## TaRe (Cmmm, No. 65), neutral Ta vacancy, calculated in a cell of 32 atoms
DFT-LDA results
electronic density of states near the Fermi level (within about 0.4 eV): 0.595 states/eV per atom

## ThSc3As4 (Pm-3m, No. 221)
MS2 results
electronic density of states near the Fermi level (within about 0.4 eV): 0.278 states/eV per atom